DFT results

Q: What does r2SCAN+rVV10 give for C28H32Cl2MnN8O2 in P-1?
A: The mean Bader basin volume (N) is 12.4 Å³, the mean Bader basin volume (H) is 5.7 Å³, the mean Bader basin volume (Mn) is 10.4 Å³, the mean Bader basin volume (C) is 9.9 Å³, the mean Bader basin volume (O) is 18.6 Å³ and the mean Bader basin volume (Cl) is 37.3 Å³.

Q: What does DFT (r2SCAN) give for intermetallic Y₄Co₃In₁₆ in No. 123?
A: The volume is 22.3 Å³/atom.